Calculated properties

At the r2SCAN+rVV10 with HSE06 band edges level, P4/nmm SnO(001) on P4/nmm BiOF(001) (remark: this method missed its lab check) shows a conduction band offset (SnO relative to BiOF) of -0.99 eV.
According to r2SCAN meta-GGA, the 197Au Mössbauer resonance in AuPd2Ti (Pmmn) has an Au quadrupole splitting of 2.15 mm/s, a V_zz(Au) of 19.6 ×10²¹ V/m² and a gold electric field gradient (EFG) asymmetry parameter of 0.47.
According to r2SCAN + spin-orbit coupling, Ga2CuIr2FeHf2 (P-4m2) has a μ_orb of Fe (spins ∥ c) of 0.076 Bohr magnetons.
According to HSE06 + spin-orbit coupling, holes in Cu2GeO3 (Cc) has a maximum PF/τ at 300 K of 10 ×10¹⁰ W/(m K² s), a maximum PF/τ at 600 K of 17 ×10¹⁰ W/(m K² s) and a maximum PF/τ at 900 K of 19 ×10¹⁰ W/(m K² s).
At the r2SCAN + spin-orbit coupling level, Re2BiO6 (C2/c) (remark: The undoped crystal's own electrons and holes change the coefficient by 10 μV/K or more up to 10²¹ per cm³ at 300 K, up to 10²¹ at 600 K and up to 10²¹ at 900 K, and the second set's often at heavier doping and lower temperature too. Those values, of which some even have their sign reversed, hang on the overlap, and on giving electrons and holes the same relaxation time. r2SCAN can close a real gap. HSE06 gives these bands no gap) shows a Seebeck coefficient α without doping (third most conductive axis, T = 600 K) of 7 uV/K.
According to r2SCAN meta-GGA, In2Co (P-1) has a magnetic ordering temperature in the mean-field approximation of 696 K.
According to r2SCAN+U, U2(C2O4)F6·2H2O (C2/c) (at 300 K) has a heat-capacity-weighted anharmonic linewidth-to-frequency ratio in percent of 3.7.
At the r2SCAN meta-GGA level, Hg3Li (P63/mmc) shows an energy of the lowest-lying plasmon of 7.27 eV.
According to r2SCAN + spin-orbit coupling, holes in Ge3As2Se6 (R-3m) (remark: The undoped crystal's own electrons and holes change the coefficient by 10 μV/K or more up to 10¹⁹ per cm³ at 600 K and up to 10²⁰ at 900 K, and the second set's often at heavier doping and lower temperature too. Those values hang on the gap, and on giving electrons and holes the same relaxation time. r2SCAN usually makes a gap too narrow. HSE06 gives these bands a gap of 0.54 eV) has a (PF/τ)_max (300 K, abs(S) ≥ 100 μV/K) of 8.6 ×10¹⁰ W/(m K² s).
At the HSE06 hybrid DFT level, FeSrBa2O6 (Fm-3m) shows a size of the largest magnetic moment inside any iron atomic sphere of 2.68 Bohr magnetons and a size of the largest magnetic moment inside any oxygen atomic sphere of 0.19 Bohr magnetons.
According to r2SCAN + spin-orbit coupling, Ga2MnBaGe (P4/mmm) has a μ_orb of Mn (spins ∥ c) of 0.014 Bohr magnetons and an orbital moment per Mn atom (M ∥ a) of 0.020 Bohr magnetons.
At the r2SCAN meta-GGA level, MgZnF4 (Pnc2) shows a refractive index for polarisation parallel to the b-axis of 1.474. In experiments on MgZnF4 (phase not stated), the refractive index is 1.4 (single crystal, at 589 nm, in the basal plane).
At the r2SCAN meta-GGA level, Te migration by the vacancy mechanism in SiC (F-43m) (3C, on Si's site, paired with a vacancy of Si, charge 0) (remark: With closed shells: r2SCAN's barrier changed by +0.47 eV from the smaller supercell to the larger, so it may not be converged in the cell's size; only the highest hops were relaxed with spin polarisation) shows a migration energy along at least the [1 0 0] direction of 5.20 eV.
At the r2SCAN+rVV10 with HSE06 band edges level, a Nb atom occupying a Te lattice site in Te2SO7 (Pmn21) (remark: further charges may be stable) shows a no-phonon line energy for hole trapping by the defect in charge state -1 of 2.83 eV, a relaxation energy for hole capture in charge state -1 of 1.44 eV, a mean energy of the phonons coupled to hole capture by a centre of charge -1 of 41 meV, a ΔE_b (classical, nonradiative hole capture, q = -1) of 0.34 eV, a luminescence band maximum for radiative capture of a hole by the defect with charge -1 of 1.39 eV and an emission FWHM at 300 K for hole capture in charge state -1 of 0.70 eV.
According to r2SCAN+rVV10, P63mc CdS(11-20) on I-42d SiO2(110) has a work of separation W_sep of 0.22 J m-2, a closest atomic contact across the interface of 2.53 angstrom and a potential step due to the interface dipole of 0.55 eV.
At the r2SCAN meta-GGA level, MnAg2Sb2S6 (C2/m) shows a u_rms,∥c(Sb, 298 K) of 0.109 angstrom and a u_rms,∥c(S, 298 K) of 0.112 angstrom.